Simulation summary

hydroxylated (-111) surface of monoclinic HfO2 with terminal and bridging OH coverages of 2.3 and 2.3 nm⁻², respectively, reaction Ru(tmm)(CO)3 → Ru(tmm)(CO)2* + CO (Ru(tmm)(CO)3 = tricarbonyl(trimethylenemethane)ruthenium) at a full inhibitor layer of (dimethylamino)trimethylsilane (bound by SiMe3(NMe2) + H* → SiC3H9* + C2H7N; 3.1 per nm²), supercell area of 1.31 nm² by ωB97M-V//r²SCAN+rVV10 (remark: not checked against measurements; from a constrained structure, not a true saddle) -> transition-state energy (relative to the separated reactants) 4.06 eV, activation barrier (from the adsorbed state) 4.54 eV, shift of the transition-state energy by the inhibitor (inhibited less uninhibited surface, each at its best site) 3.49 eV
bare (100) face of TiN, reaction [C12H28NSi]* + Ru(EtCp)2 → EtCp* + [C12H28NSi]Ru(EtCp)* (Ru(EtCp)2 = bis(ethylcyclopentadienyl)ruthenium) at a full inhibitor layer of (dimethylamino)dimethyl(octyl)silane (bound by SiMe2(nOct)(NMe2) → SiC12H28N* + ½ H2; 1.1 per nm²), 1.78 nm² supercell, gas pressure 10 Pa by transition-state theory on optB88-vdW//r²SCAN+rVV10 (remark: not checked against measurements; from a constrained structure, not a true saddle; its electronic state is in doubt; the final products' energy is unknown; with estimated vibrations) -> log10 of the net rate per site in s⁻¹, ignoring competing reactions (150 °C) -53.0, log10 of the net rate per site in s⁻¹, ignoring competing reactions (250 °C) -43.1, log10 of the net rate per site in s⁻¹, ignoring competing reactions (350 °C) -36.3
clean Ru(0001), H2O adsorbed on a full inhibitor layer of diethyl sulfide (bound by Et2S → C2H5S* + C2H5*; 2.5 per nm²), 1.57 nm² supercell, gas pressure 10 Pa by transition-state theory on r²SCAN+rVV10 (remark: this method missed its lab check on layers' densities and losses; the reference surface relaxed to a lower form) -> log10 of the equilibrium fractional coverage by the intact molecule, ignoring reactions (250 °C) -7.0
clean Cu(111), dicarbonyl(cyclopentadienyl)cobalt adsorbed, supercell area of 0.88 nm² by r²SCAN+rVV10 (remark: a structure isn't fully relaxed) -> shortest distance from the molecule's C to the surface's Cu 2.01 Å, shortest distance from the molecule's Co to the surface's Cu 2.59 Å, elongation of the molecule's most stretched Co-C bond on adsorption 6 %, net Bader charge of the adsorbed molecule -0.24 e
a-SiO2 (4.1 OH/nm²), H2O adsorbed on a full inhibitor layer of butyltrihydroxysilane (bound by Si(nBu)(OH)3 + H* → SiC4H11O2* + H2O; 2.8 per nm²), supercell area of 1.45 nm² by r²SCAN+rVV10 (remark: this method missed its lab check on layers' densities and losses; one patch of a glass that a learned potential made; the slab has a lower form) -> molecular adsorption energy (negative if bound) -0.82 eV
bare W(110), reaction Hf(NMe2)4 → C8H23HfN4* + H* (by C-H scission; Hf(NMe2)4 = tetrakis(dimethylamido)hafnium) at a full inhibitor layer of (dimethylamino)dimethyl(octyl)silane (bound by SiMe2(nOct)(NMe2) → SiC11H26N* + CH3*; 1.3 per nm²), less one molecule per cell,, 1.48 nm² cell by r²SCAN+rVV10 (remark: not checked against measurements) -> transition-state energy (relative to the separated reactants) -0.58 eV, activation barrier (from the adsorbed state) 0.56 eV, shift of the transition-state energy by the inhibitor (inhibited less uninhibited surface, each at its best site) 3.03 eV, reaction energy (from the separated reactants to the adsorbed products) -3.11 eV
(2×1)-O/Mo(110) with 1/2 ML of O at 3-fold sites, reaction [C6H6N]* + MoO2Cl2 → Cl* + [C6H6N]MoO2Cl at a full inhibitor layer of aniline (bound by aniline → C6H6N* + ½ H2; 3.9 per nm²), 1.82 nm² supercell, gas pressure 10 Pa by transition-state theory on rev-vdW-DF2//r²SCAN+rVV10 (remark: not checked against measurements; from a constrained structure, not a true saddle; with estimated vibrations) -> log10 of the net rate per site in s⁻¹, ignoring competing reactions (250 °C) -13.2, log10 of the net rate per site in s⁻¹, ignoring competing reactions (400 °C) -10.6, log10 of the net rate per site in s⁻¹, ignoring competing reactions (550 °C) -8.9